Simulation summary

Calculations on strontium replacing barium (SrBa) in hexagonal AcBa3 in P63/mmc (1/18 substitution) with DFT (PBEsol) yield a substitutional energy of 0.0 eV. With PW91, we obtain for arsenic replacing silicon (AsSi) (site 5 of 5) in tetragonal ordered Sn0.0625Ge0.0625Si0.875 in P-42m (1/28 substitution) (remark: doubtful: it includes the strain energy of another functional's geometry) a substitutional energy of 0.5 eV. With r2SCAN meta-GGA, we obtain for phosphorus replacing carbon (PC) in cubic Hf4C3N in Pm-3m (1/12 substitution) (remark: doubtful) a substitutional energy of 1.3 eV. Calculations on zinc replacing thallium (ZnTl) (site 5 of 5) in trigonal Tl5CdLi6 in P3m1 (1/15 substitution) with DFT (PBE) yield a substitutional energy of 0.3 eV.